| Formula | Space group | Case | Theory | Remark | Electron band mass [m0] |
|---|---|---|---|---|---|
| C20H14MnO10 | P-1 | - | LDA+U | doubtful | 3.31 |
| CuAlSe₂ | P4₂/m | - | HSE06 | doubtful: the result may have an error that comes from the set-up or the analysis | 1.30 |
| C₅H₅BrClN | Pca2₁ | external pressure of 1 GPa | r2SCAN | - | 2.93 |
| MgCd₂Zn₃Te₆ | Pmm2 | - | SCAN+rVV10 | - | 0.10 |